DFT results

rev-vdW-DF2 on r²SCAN+rVV10 geometries run on amorphous sp²-bonded BN, one Ne atom, at one cell's bottleneck, in a ring of 8 B and 8 N atoms, centred 2.15 Å from the nearest atom of the undisturbed glass, closest contact Ne to N 2.33 Å (remark: not checked against measurements; the glass is a bond-switching model) finished: activation energy for permeation, from the gas phase to the top of the easiest path through the glass = 0.81 eV, overall diffusion barrier along the optimal minimum-energy path (MEP) through the glass, referenced to the lowest-energy site = 0.86 eV
DD-r²SCAN run on alpha-quartz SiO2 [P3221], Re on Si's site, net spin 2 μB at charge +1 and 1 μB at charge 0 (remark: such values missed their lab check) finished: Franck–Condon energy EFC in final charge state +1, from the ground-state geometry of initial charge state 0 = 1.43 eV, HR factor, q = +1, starting at the q = 0 geometry = 54, effective phonon energy at charge +1, +1/0 configuration coordinate = 21 meV, Franck–Condon energy EFC in final charge state 0, from the ground-state geometry of initial charge state +1 = 1.58 eV, HR factor, q = 0, starting at the q = +1 geometry = 46, effective phonon energy at charge 0, +1/0 configuration coordinate = 29 meV